DFT results

Formula & System & Functional & Remark & Result \\
\hline
a-SiO2 terminated by OH at an areal density of 4.1 nm⁻² & band of the scissor of SiH2 bonded to two O (one mode per cell) at the reacting site after the step O-H* + O-SiH3* → (O)2SiH2* + H2 (earlier: SiH3(NiPr2) binds at O-H and loses NiPr2 as HNiPr2), A_cell = 1.5 nm² & PBEsol & not checked against measurements; one small patch, and a learned potential made the glass; the product may have lower forms; rough, from few k-points & infrared intensity per cell, sum of the two in-plane polarizations 26 km/mol \\
gaseous SiFClI⁻ & singlet, anion of: chlorofluoroiodosilyl radical & ωB97X-D3(BJ) & - & harmonic wave number ν̃ of vibration 1 of 6 in order of increasing energy 108 cm⁻¹; harmonic wave number ν̃ of vibration 2 of 6 in order of increasing energy 159 cm⁻¹; harmonic wave number ν̃ of vibration 3 of 6 in order of increasing energy 246 cm⁻¹; harmonic wave number ν̃ of vibration 4 of 6 in order of increasing energy 306 cm⁻¹; harmonic wave number ν̃ of vibration 5 of 6 in order of increasing energy 419 cm⁻¹; harmonic wave number ν̃ of vibration 6 of 6 in order of increasing energy 753 cm⁻¹ \\